Computed values

At the r2SCAN level, Al1 N2 Ti1 [P4/mmm, no. 123] shows an elongation of the equilibrium shape of 1.01, a flatness of the equilibrium shape of 1, a share of the equilibrium shape on its main form of face of 60 %, a mean surface energy of the equilibrium shape of 1.50 J/m², a formation energy of a 5 nm particle of -1.403 eV per atom and a sphericity of the equilibrium shape of 0.86.
At the r2SCAN level, N6 Zr5 [C2/m, no. 12] shows an elongation of the equilibrium shape of 1.02, a flatness of the equilibrium shape of 1.01, a share of the equilibrium shape on its main form of face of 64.6 %, a mean surface energy of the equilibrium shape of 1.32 J/m², a formation energy of a 5 nm particle of -1.680 eV per atom and a sphericity of the equilibrium shape of 0.82.
At the r2SCAN+rVV10 level, Ge3 Mn5 [P6_3/mcm, no. 193] shows an elongation of the equilibrium shape of 1, a flatness of the equilibrium shape of 1.19, a share of the equilibrium shape on its main form of face of 31 %, a mean surface energy of the equilibrium shape of 1.564 J/m², a formation energy of a 5 nm particle of -0.056 eV per atom and a sphericity of the equilibrium shape of 0.97.
At the r2SCAN level, wolframite-type ScNbO4 shows an elongation of the equilibrium shape of 1.22, a flatness of the equilibrium shape of 1.2, a share of the equilibrium shape on its main form of face of 23 %, a mean surface energy of the equilibrium shape of 1.155 J/m², a formation energy of a 5 nm particle of -3.252 eV per atom and a sphericity of the equilibrium shape of 0.93.
According to r2SCAN+rVV10, Al2 B1 Ni6 [Fm-3m, no. 225] has an elongation of the equilibrium shape of 1, a flatness of the equilibrium shape of 1, a share of the equilibrium shape on its main form of face of 56 %, a mean surface energy of the equilibrium shape of 2.49 J/m², a formation energy of a 5 nm particle of -0.238 eV per atom and a sphericity of the equilibrium shape of 0.95.
At the r2SCAN level, N1 Si3 Ta5 [P6_3/mcm, no. 193] shows an elongation of the equilibrium shape of 1, a flatness of the equilibrium shape of 1.15, a share of the equilibrium shape on its main form of face of 41 %, a mean surface energy of the equilibrium shape of 2.289 J/m², a formation energy of a 5 nm particle of -0.497 eV per atom and a sphericity of the equilibrium shape of 0.97.
At the r2SCAN level, Ge4 Ni4 Sc3 [Immm, no. 71] shows an elongation of the equilibrium shape of 1.02, a flatness of the equilibrium shape of 1.055, a share of the equilibrium shape on its main form of face of 52 %, a mean surface energy of the equilibrium shape of 1.56 J/m², a formation energy of a 5 nm particle of -0.577 eV per atom and a sphericity of the equilibrium shape of 0.93.
According to r2SCAN, O1 Sc1 Zr3 [Pm-3m, no. 221] has an elongation of the equilibrium shape of 1, a flatness of the equilibrium shape of 1, a share of the equilibrium shape on its main form of face of 49.4 %, a mean surface energy of the equilibrium shape of 1.52 J/m², a formation energy of a 5 nm particle of -0.920 eV per atom and a sphericity of the equilibrium shape of 0.93.